[r²SCAN on HSE06 geometries] polar orthorhombic hafnium dioxide (space group Pca2_1, orthorhombic), H interstitial neighboring a H interstitial, q = +1, S = 1/2, approximately C1 symmetry (remark: this charge is never the stable one; the electron may be partly the host's own): total hydrogen spin population = 0.27 electrons, total hafnium spin population = 0.40 electrons, total oxygen spin population = 0.33 electrons